Simulation summary

O vacancy with added F near the amorphous HfO2/amorphous InGaZn4O7 interface, d_int = 0.1 Å (in a-InGaZn4O7, from interface #2); HSE06 (remark: one site in one model; shallow levels aren't counted); equilibrium charge state over the entire bandgap of amorphous InGaZn4O7 1 e
O vacancy with added H near the amorphous Al2O3/amorphous InGaZn4O7 interface, d_int = 1.9 Å (in a-Al2O3, from interface #1); HSE06 (remark: one site in one model; shallow levels aren't counted; the passivant doesn't stay bonded at the defect); equilibrium charge state over the entire bandgap of amorphous InGaZn4O7 3 e